Crystal & Method & Remark & Result \\
\hline
Fm-3m ScAs(100) on I4/mcm AgAuF4(100) & r²SCAN+rVV10 & this method failed a lab check: work of separation & W$_{sep}$ 1.94 J m⁻² \\
β-(Al$_{x}$Ga$_{1-x}$)$_{2}$O$_{3}$ (x = 0.25)/β-Al$_{1.5}$In$_{0.25}$Ga$_{0.25}$O$_{3}$ interface on β-Ga$_{2}$O$_{3}$(−201) & a dielectric-dependent hybrid + spin-orbit coupling & - & band offset CBM(β-Al$_{1.5}$In$_{0.25}$Ga$_{0.25}$O$_{3}$) − CBM(β-Al$_{0.5}$Ga$_{1.5}$O$_{3}$) 0.685 eV; calculated E$_{g}$(β-Al$_{0.5}$Ga$_{1.5}$O$_{3}$) 5.409 eV; calculated E$_{g}$(β-Al$_{1.5}$In$_{0.25}$Ga$_{0.25}$O$_{3}$) 6.254 eV \\
amorphous GeO$_{2}$ on top of Ge(001), slab 2 of 3 & r²SCAN+rVV10 & not checked against measurements & out-of-plane high-frequency dielectric constant of the film 2.79 \\
Pnma HfSi(210) on P21/m HfS3(001) & r²SCAN+rVV10 & - & smallest cross-interface atomic separation 2.27 angstrom; interface dipole -0.54 eV \\
SrF$_{2}$(111) on top of monolayer WS$_{2}$ & r²SCAN+rVV10 & an idealized interface; this method failed its lab check & relaxed-ion interfacial 1/C 6.0 m²/F; additional equivalent oxide thickness (EOT) including ionic relaxation 2.1 angstrom \\
TlBiTe$_{2}$(01-12) on top of PbO(100) & r²SCAN+rVV10 & - & W$_{sep}$ 0.19 J m⁻²; smallest cross-interface atomic separation 3.62 angstrom; interface dipole 0.14 eV \\
R-3m YOF(0001) on I41/amd TiO2(101) & r²SCAN+rVV10 & - & W$_{sep}$ 0.63 J m⁻²; smallest cross-interface atomic separation 2.02 angstrom; interface dipole -0.94 eV \\
Ca$_{4}$As$_{2}$O(001) on top of Li$_{2}$AgSb(110) & r²SCAN+rVV10 & - & W$_{sep}$ 0.88 J m⁻²; smallest cross-interface atomic separation 2.45 angstrom; interface dipole -1.45 eV \\
NbH2 on AlGaN2(0001) & r2SCAN & - & interface energy -0.30 J m⁻² \\
LuPd(110) on top of InSbS$_{3}$(001) & r²SCAN+rVV10 & this method failed a lab check: work of separation & W$_{sep}$ 1.76 J m⁻² \\
AlN(0001) covered by PtSn & r2SCAN & - & interface energy 2.20 J m⁻² \\
TaN(10-11) (P-6m2) on top of KErTe$_{2}$(0001) & r²SCAN+rVV10 & this method failed a lab check: work of separation & W$_{sep}$ 0.38 J m⁻² \\
PdSi on Si(111), with segregated La & r²SCAN with HSE06 band edges & this method failed its lab check & n-type barrier height 0.37 eV; p-type barrier height 0.75 eV \\
InAs/In$_{x}$Al$_{1-x}$As (x = 0.75) interface on InAs(001) & HSE06 + spin-orbit coupling & - & band offset CBM(In$_{0.75}$Al$_{0.25}$As) − CBM(InAs) 0.315 eV; band offset VBM(InAs) − VBM(In$_{0.75}$Al$_{0.25}$As) 0.059 eV; calculated E$_{g}$(InAs) 0.300 eV; calculated E$_{g}$(In$_{0.75}$Al$_{0.25}$As) 0.674 eV \\
Cu3Lu on amorphous ZrO2 & r²SCAN with HSE06 band edges & a learned potential made the glass; doubtful & p-type barrier height 4.184 eV \\
Y$_{2}$BiO$_{2}$(103) contact on InGaP$_{2}$(100) [zincblende (110)] & r²SCAN+rVV10 with HSE06 band edges & this method failed a lab check: a barrier's change between two metals on one substrate & n-type barrier height 1.21 eV; p-type barrier height 0.57 eV \\